DFT results

At the r²SCAN level, hexagonal Ag$_{3}$Ca$_{3}$Sb$_{2}$As (space group P$\bar{6}$2m) shows a NN Ag–As separation of 2.86 Å, a NN Ag–Sb separation of 2.89 Å and a NN Ca–As separation of 2.97 Å.
According to r²SCAN, monoclinic PuURbO$_{6}$ (space group C2/m) has a heat of formation of -3.0 eV per atom.
At the r²SCAN level, cubic Sc$_{2}$Zn$_{5}$Ba$_{3}$O$_{11}$ (space group F$\bar{4}$3m) shows an electron band mass of 0.47 m_0.
According to r²SCAN, cubic InEuF$_{6}$ (space group Fm$\bar{3}$m) has an indium 5p occupation number per atom of 0.5, an indium 5p band centre (filled states only, valence band top at zero) of -3.76 eV, a fluorine 2p occupation number per atom of 5.5 and a fluorine 2p band centre (filled states only, valence band top at zero) of -2.52 eV.